[HSE] interstitial H in amorphous In2O3 (in cells of 150 atoms), mean value over the sites (remark: a learned potential made the glass; not checked against measurements; some of its traps are shallow in r2SCAN, and may ionise in a larger cell): energy of a hydroxyl with two nearby trapped electrons relative to the hydride in charge state -1 = -0.29 eV